Q: What does r2SCAN give for Na2CdGeS4 in Pmn21?
A: The median optical excitation energy is 6.747 eV.

Q: What does LAK give for Sr3WSe6 in C2/m?
A: The median optical excitation energy is 1.285 eV.

Task: estimate the PBEsol result for CdSnBe2Te4 in C2.
Answer: median optical excitation energy 2.977 eV

Q: What does r2SCAN give for BaTiAs2O8 in C2/m?
A: The median optical excitation energy is 8.663 eV.

Q: What does LDA give for Na2HCl in P4/mmm?
A: The median optical excitation energy is 6.557 eV.

Task: estimate the mTASK result for NaLiRaSnSe4 in I-4 (-2.4% biaxial strain parallel to (001)).
Answer: median optical excitation energy 7.656 eV

Q: What does PBEsol give for ScCsSe2O8 in P-3m1?
A: The median optical excitation energy is 9.203 eV.

Task: estimate the LAK result for anatase titanium dioxide in I4_1/amd (-1.5% strain along [100], no Poisson relaxation).
Answer: median optical excitation energy 6.073 eV, energy difference ΔE with respect to the unstrained lattice 3.498 meV/atom and stress along the uniaxial loading direction (positive for tension) -6.241 GPa

Task: estimate the HSE06+BSE result for GeZrO3 in Pm-3m.
Answer: median optical excitation energy 4.717 eV

Q: What does SCAN+rVV10 give for CaZrNb2O8 in I-4m2?
A: The median optical excitation energy is 8.187 eV.

Q: What does PBEsol give for Na2TeF6 in P312?
A: The median optical excitation energy is 7.809 eV.

Task: estimate the r2SCAN result for chalcopyrite CuBSe2 (-4.5% biaxial strain parallel to (001)).
Answer: median optical excitation energy 5.049 eV, energy difference ΔE with respect to the unstrained lattice 34.98 meV/atom and half-trace of the in-plane stress tensor (compression negative) -7.791 GPa

Task: estimate the PBEsol result for Y2ScInO6 in R-3.
Answer: median optical excitation energy 8.105 eV

Task: estimate the r2SCAN result for Na2YAsO4 in P2/m.
Answer: median optical excitation energy 6.555 eV

Q: What does HSE06+BSE give for ordered Mg0.25Cd0.75Se0.5Te0.5 in Cmm2?
A: The median optical excitation energy is 4.354 eV.

Q: What does LDA give for Sn3PbO8 in Pm?
A: The median optical excitation energy is 6.302 eV.